First-principles data

r2SCAN meta-GGA gives ordered KTa0.75Nb0.25O3 in Im-3m, cubic (remark: without LO-TO splitting) a highest Γ-point phonon frequency of 891 cm^-1.

r2SCAN meta-GGA gives RbPtO6I in P312 (remark: without LO-TO splitting) a highest Γ-point phonon frequency of 666 cm^-1.

EAM (force field) gives omega-phase Nb (+1.5% uniaxial strain parallel to [1-100]) (remark: without LO-TO splitting) a highest Γ-point phonon frequency of 131 cm^-1.

r2SCAN meta-GGA predicts that SrLiZn in P4/nmm, tetragonal (constrained to the SrMgZn lattice) (remark: without LO-TO splitting) has a highest Γ-point phonon frequency of 281 cm^-1.

r2SCAN meta-GGA gives BaAlSiN3 in P2_1, monoclinic (remark: without LO-TO splitting) a highest Γ-point phonon frequency of 940 cm^-1.

GFN1-xTB (tight binding) predicts that ordered AlSb0.25As0.75 in P2_1, monoclinic (remark: without LO-TO splitting) has a highest Γ-point phonon frequency of 375 cm^-1.

MACE-MPA-0 (machine-learned potential) gives BaRuN in P4_2/mmc, tetragonal (remark: without LO-TO splitting) a highest Γ-point phonon frequency of 490 cm^-1.

DFT (PBEsol) gives Sr2ScPO6 in I4/mmm, tetragonal (constrained to the Sr2ScSbO6 lattice) (remark: without LO-TO splitting) a highest Γ-point phonon frequency of 647 cm^-1.

DFT (PBEsol) gives B2 PdCu in Pm-3m (-1.5% biaxial strain in the (111) plane) (remark: without LO-TO splitting) a highest Γ-point phonon frequency of 241 cm^-1.

PET-MAD-S 1.6 (machine-learned potential) gives Zn4STe3 in P3m1 (remark: without LO-TO splitting) a highest Γ-point phonon frequency of 300 cm^-1.

DFT (PBEsol) gives Ti4MoWAl6 in C2/m (remark: without LO-TO splitting) a highest Γ-point phonon frequency of 366 cm^-1.

PET-OMat-S (machine-learned potential) gives Hf3TiGe2 in Fmm2 (remark: without LO-TO splitting) a highest Γ-point phonon frequency of 265 cm^-1.

r2SCAN meta-GGA gives Al2CO in P-4m2, tetragonal (remark: without LO-TO splitting) a highest Γ-point phonon frequency of 817 cm^-1.

HSE06+D3(BJ) predicts that La2SeF2Cl2 in R-3m, rhombohedral (uniaxial [1-100] strain of +2.4%, laterally clamped) (remark: without LO-TO splitting) has a highest Γ-point phonon frequency of 315 cm^-1.

r2SCAN+D3(BJ)-ATM predicts that LiLa2AuO2Se2 in P-4m2, tetragonal (biaxial ε∥ = +2.4%, (001) plane) (remark: without LO-TO splitting) has a highest Γ-point phonon frequency of 425 cm^-1.

DFT (PBEsol) predicts that V3Mo2Rh in P4/mmm, tetragonal (remark: without LO-TO splitting) has a highest Γ-point phonon frequency of 301 cm^-1.

DFT (PBEsol) predicts that Lu3TlC in Pm-3m, cubic (constrained to the La3TlC lattice) (remark: without LO-TO splitting) has a highest Γ-point phonon frequency of 239 cm^-1.

optB88-vdW gives half-Heusler NbIrGe in F-43m, cubic (remark: without LO-TO splitting) a highest Γ-point phonon frequency of 210 cm^-1.

r2SCAN meta-GGA predicts that Cu2GeTe3 in Imm2 (remark: without LO-TO splitting) has a highest Γ-point phonon frequency of 220 cm^-1.

SevenNet-l3i5 (machine-learned potential) predicts that CsIrSe2 in R-3m, rhombohedral (remark: without LO-TO splitting) has a highest Γ-point phonon frequency of 184 cm^-1.

DFT-LDA predicts that InSiS3 in P-31m, trigonal (biaxial ε∥ = -0.5%, (0001) plane) (remark: without LO-TO splitting) has a highest Γ-point phonon frequency of 574 cm^-1.

HSE06 hybrid DFT predicts that CoNiCu in I4mm, tetragonal (remark: without LO-TO splitting) has a highest Γ-point phonon frequency of 252 cm^-1.

r2SCAN meta-GGA predicts that NiCu2Sn2 in P-6m2 (remark: without LO-TO splitting) has a highest Γ-point phonon frequency of 243 cm^-1.

optB88-vdW gives MgZr2Ti in P4/mmm (remark: without LO-TO splitting) a highest Γ-point phonon frequency of 246 cm^-1.